DFT results

[r2SCAN] ScCo2H (C2/m): highest magnetic moment on any atom = 1.75 Bohr magnetons, saturation magnetization = 0.47 T, absolute spin polarisation at the Fermi level = 40 %, ferromagnetic stabilization energy relative to the lowest competing magnetic order = 6 meV per magnetic atom
[r2SCAN] La2Mn3Ni4Ga3 (P6/mmm): highest magnetic moment on any atom = 3.70 Bohr magnetons, saturation magnetization = 0.00 T, absolute spin polarisation at the Fermi level = 0.00 %, ferromagnetic stabilization energy relative to the lowest competing magnetic order = -69 meV per magnetic atom
[r2SCAN] CuZrO3 (P21/c): highest magnetic moment on any atom = 0.62 Bohr magnetons, saturation magnetization = 0.00 T, ferromagnetic stabilization energy relative to the lowest competing magnetic order = -22 meV per magnetic atom
[r2SCAN+rVV10] ScMoSbO6 (P2_1) (remark: the magnetic order is undecided): highest magnetic moment on any atom = 0.08 Bohr magnetons, saturation magnetization = 0.00 T, absolute spin polarisation at the Fermi level = 3 %, ferromagnetic stabilization energy relative to the lowest competing magnetic order = 0.0 meV per magnetic atom